Formula	Symmetry	Theory	Result
Y2CoPtO6 (yttrium cobalt platinum oxide)	P2_1/c	r²SCAN+U	elastic stiffness C46 4.4 GPa
Sc3MgCo	P21/m	r2SCAN	elastic stiffness C44 34.7 GPa; elastic stiffness C55 15.2 GPa; elastic stiffness C66 14.6 GPa; elastic stiffness C15 8.5 GPa; elastic stiffness C25 -7.7 GPa; elastic stiffness C35 -5.1 GPa